Simulation summary

monoclinic (P21/c) ZrO2 with Y on 3.12% of the cation sites and F on 1.56% of the anion sites, stress-free, one quasi-random Zr31YO63F cell
functional: r2SCAN+rVV10
average effective coordination number of F: 2.9
mean F bond length: 2.203 Å

monoclinic ZrO$_2$ of space group P21/c doped with Al at a 12.5% cation-site fraction and F at a 6.25% anion-site fraction, stress-free, one quasi-random Zr28Al4O60F4 cell
functional: r2SCAN+rVV10
average effective coordination number of F: 1.9
mean F bond length: 2.069 Å

Pbcn-phase HfO$_2$ supercell with substitutional doping of 3.12 Gd per 100 cations and 1.56 F per 100 anions, stress-free, one quasi-random Hf31GdO63F cell
functional: r2SCAN+rVV10
average effective coordination number of F: 2.8
mean F bond length: 2.228 Å

gadolinium- and fluorine-doped tetragonal ZrO$_2$ (space group P42/nmc) with Gd on 6.25% of the cation sites and F on 3.12% of the anion sites, stress-free, one quasi-random Zr30Gd2O62F2 cell
functional: r2SCAN+rVV10
average effective coordination number of F: 2.8
mean F bond length: 2.229 Å